Computed values

With r²SCAN on HSE06 geometries, we obtain for a silicon-on-gallium substitution neighboring the gallium vacancy in zinc-blende GaAs (F-43m) (charge 0, spin 1, about C1 symmetry, nucleus: As with 4 Ga at 2.45 to 2.48 Å, 4.02 Å from the atom with the most spin) (remark: the ground state is unsure) a quadrupole coupling eQVzz/h of ⁷⁵As of 13.1 MHz and a net spin on the atom (in its Voronoi cell) of 0.046 electrons.